Within r2SCAN+U, KTlTi2V2O10 (Pna2_1, #33) is found to have a shear modulus G of 35 GPa and an E of 88 GPa.
Mg3BeS4 (R3m, #160) was studied in r2SCAN meta-GGA, where its net spin moment equals 0.00 μB/atom.